PBE run on PtNiGeSi [P21/m] finished: formation energy = -0.48 eV per atom
PBE+D3(BJ) run on PbSn3O4 [Amm2] finished: formation energy = -1.33 eV per atom
PBE run on AuCd-type MoPt finished: formation energy = -0.33 eV per atom
LDA run on GeBiSbTe4 [R3m] (remark: doubtful: it includes the strain energy of another functional's geometry) finished: formation energy = -0.13 eV per atom